Nb2Ga3 (Fdd2)
functional: G0W0@r2SCAN
G0W0 electron lifetime at 2 eV: 5.3 fs
electron inelastic mean free path λ at 2 eV in the G0W0 approximation: 1.2 nm
electron inelastic mean free path λ at 5 eV in the G0W0 approximation: 0.6 nm
inelastic lifetime τ of 2 eV holes in the G0W0 approximation: 8.8 fs
inelastic scattering length of holes at 2 eV in the G0W0 approximation: 1.8 nm

orthorhombic Cd₄TeS₃ (Pmn2₁, no. 31)
functional: HSEsol
formation energy: -0.7 eV atom⁻¹

monoclinic Ba₂GaGeN (P2₁/m, no. 11)
functional: DFT-r2SCAN
shear elastic modulus: 17 GPa
Young's modulus: 43 GPa

cubic Mn₃CoSi (manganese cobalt silicide) (P2₁3, no. 198), (100) surface plane
functional: DFT-r2SCAN
electron work function: 4.1 eV

trigonal SrSnTeO₆ (P312, no. 149)
functional: DFT-r2SCAN
lattice thermal conductivity along the most conductive direction at room temperature (BTE, r2SCAN): 9.95 W/m·K

monoclinic SnSbSe (C2/m, no. 12)
functional: rev-vdW-DF2
average volume per atom: 32 A^3/atom

monoclinic BiZnVO₅ (bismuth zinc vanadium oxide) (P2₁/c, no. 14)
functional: DFT-r2SCAN
lattice thermal conductivity along the a axis at room temperature from the Boltzmann transport equation with r2SCAN: 1.70 W/m·K
lattice thermal conductivity along the b axis at room temperature (BTE, r2SCAN): 1.38 W/m·K
lattice thermal conductivity along [001] at room temperature obtained by solving the BTE with r2SCAN force constants: 1.79 W/m·K
mean free path above which phonons carry half of the heat at room temperature (Boltzmann transport, r²SCAN): 19.3 nm
κ_L (avg., isotopically pure, 300 K, r2SCAN-BTE): 1.61 W/m·K
four-phonon (4ph) share of scattering among the phonons responsible for heat transport at room temperature from the Peierls–Boltzmann equation in r2SCAN: 11.0 %

trigonal HgSbP (P3m1, no. 156)
functional: Meep, on r2SCAN+rVV10
193 nm extinction ratio as a wire-grid polarizer: 7.9 dB
TM transmittance of the wire-grid polarizer at 193 nm: 26 %